Computed values

crystal  space group  system  functional  remark  result
TiRhAs  No. 216  (110) face, film 6.2 angstroms in thickness  N12-SX  -  calculated smallest direct gap 0.342 eV
Tl2PtCl4Br2  No. 139  (101) face, film 11.4 angstroms in thickness  r2SCAN  -  surface energy 0.08 J/m²
ZrRh3Ge2  No. 194  -  vdW-DF3-opt1  -  formation energy -0.78 eV per atom
CoPdGe4  No. 166  Co-site Ru (Ru_Co), 1 in every 4 substituted  PBEsol  -  substitution energy 0.27 eV
Ba5AuAg4  No. 123  (110) face, film 8.5 angstroms in thickness  r2SCAN  -  mean distance to the nearest neighbour 3.421 Å; distance between the film's outermost nuclei 5.877 Å; shortest distance between two atoms 3.291 Å
HfAu5  No. 65  (010) face, film 18.1 angstroms in thickness  PBEsol  -  density of states within about 0.2 eV of the Fermi level 0.484 states/eV per atom
Pt2AuGa2  No. 127  (100) face, film 11.1 angstroms in thickness  r2SCAN  -  work function 4.95 eV
Y2Au3Ga4Al  No. 21  -  r2SCAN+SOC  -  density of states within about 0.4 eV of the Fermi level 0.331 states/eV per atom
MnRhPt6  No. 139  Rh-site Ag (Ag_Rh), 1 in every 4 substituted  PBEsol  -  lattice constant a 5.503 Å; lattice constant c 7.768 Å; mean distance from the doped site to its 12 nearest neighbours 2.777 Å; change in volume per atom 0.622 %
Ga8PGeAs5Sb  No. 1  dopants close together  PET-OMAD-S (machine-learned potential)  -  interaction energy of the pair (negative for attraction) 0.150 eV
TaW2S4Se2  -  Sb substituting for Ta in a sheet, 1 in 5  TM  doubtful  work function 5.16 eV
Ti5Pd2NiSi8  No. 6  -  MS2  doubtful: it includes the strain energy of another functional's geometry  formation energy -0.44 eV per atom
Mg6Pt2Ag  No. 164  (10-10) face, film 8.0 angstroms in thickness  HSE06  -  calculated band gap 0.00 eV
LiZrRhPb  No. 216  -  PBEsol+DMFT  -  largest lasting moment of a d shell in the paramagnet 0.000 μB; largest instantaneous moment of a d shell 1.186 μB
BiAlTe3  No. 11  (110) face, film 11.1 angstroms in thickness  r2SCAN  -  electron affinity 4.22 eV
pyroxene-type FeGeO3  -  (001) face, film 7.5 angstroms in thickness  HSE06  -  largest spin moment on one atom 3.597 μB
U2O2Te  I4/mmm  (101) surface, 3.7 Å film  vdW-DF2  doubtful: it includes the strain energy of another functional's geometry  surface energy 0.78 J/m²
La2Fe2O3S2  No. 139  (100) face, film 7.9 angstroms in thickness  HSE06  doubtful: the run may have ended in a false, metastable or unconverged electronic or spin state  magnetic moment 0.59 μB per atom
Mg2ScZn9  C2/m  neutral Mg vacancy, 36-atom cell  PBEsol  -  density of states within about 0.4 eV of the Fermi level 0.362 states/eV per atom
ZnN2H4Te  No. 4  neutral H vacancy defect (v_H) (site 4 of 4), 32-atom host supercell  PBEsol  -  net spin moment of the cell 1 μB
Pd2Ni  Immm  (001) surface, 12.2 Å film  r2SCAN+rVV10  -  magnetic moment 0.57 μB per atom
YbPb  No. 123  (110) face, film 7.5 angstroms in thickness  r2SCAN+SOC  doubtful  density of states within about 0.2 eV of the Fermi level 5.232 states/eV per atom
TlAu3O6  No. 12  -  LDA  -  volume 13.7 Å³ per atom
Pt3Ag2  No. 164  (10-10) face, film 9.5 angstroms in thickness  PBEsol  -  calculated band gap 0.00 eV